Calculations on the reaction Ru(C6H6)(chd)* → Ru(C6H6)* + chd* on Ru(0001) precovered with 5.0 O per nm² (1.59 nm² cell, chd: 1,3-cyclohexadiene) with harmonic transition-state theory on optB88-vdW//rev-vdW-DF2 (remark: the same calculation in rev-vdW-DF2 missed its lab check on clean surfaces' barriers; the path may rise further; only an estimate, as no saddle converged; may be too fast, as any rise to the separated fragments isn't counted) yield a log10 of the forward rate constant in s⁻¹ (200 °C) of 0.8, a log10 of the forward rate constant in s⁻¹ (300 °C) of 2.7 and a log10 of the forward rate constant in s⁻¹ (400 °C) of 4.1.
Calculations on Mo(CO)6(ads) → Mo(CO)5(ads) + CO(ads) on Mo(111) with harmonic transition-state theory on rev-vdW-DF2 (remark: this method missed its lab check on barriers) yield a log10 of the forward rate constant in s⁻¹ (200 °C) of 11.8, a log10 of the forward rate constant in s⁻¹ (300 °C) of 11.9, a log10 of the forward rate constant in s⁻¹ (400 °C) of 12.1, a log10 of the backward rate constant in s⁻¹ (300 °C, per site at unit coverages) of 2.3 and a log10 of the reaction probability per collision from the gas (300 °C) of 0.0.